Calculated properties

| compound | system | method | remark | result |
|---|---|---|---|---|
| thermal ALD of Ni on Ni(111) with an Ni(tmeda)Cl2 half-cycle followed by a CH3CH2OH half-cycle | doses: 10 Pa for 2 s then 100 Pa for 10 s, with 5 s purges, tmeda: tetramethylethylenediamine | a mean-field microkinetic model on rev-vdW-DF2 (worse than guessing on published processes) | this model missed its lab check; may miss an oxide, with no Hubbard U; the model has no sink for the precursor's carbon, so any that stays limits growth; no growth of Ni; that may be false, as this functional puts deposition too far uphill | net number of Ni atoms deposited per unit area per cycle at 100 °C 0.00 atoms/nm²; net number of Ni atoms deposited per unit area per cycle at 200 °C 0.00 atoms/nm²; net number of Ni atoms deposited per unit area per cycle at 300 °C 0.00 atoms/nm² |
| thermal ALD of NiSi on Ni/Si-terminated NiSi(111) from Ni(EtCp)2, then SiH3N(CH3)2 | doses: 10 Pa for 2 s then 100 Pa for 10 s, with 5 s purges | a mean-field microkinetic model on r2SCAN+rVV10//rev-vdW-DF2 (worse than guessing on published processes) | this model missed its lab check; growth from the precursor alone may be false; the model has no sink for the precursor's carbon, so any that stays limits growth; no growth of NiSi, with solid Si3N4 favoured; that may be false, as this functional puts deposition too far uphill | net number of Ni atoms deposited per unit area per cycle at 100 °C 0.00 atoms/nm²; net number of Si atoms deposited per unit area per cycle at 100 °C 0.00 atoms/nm² |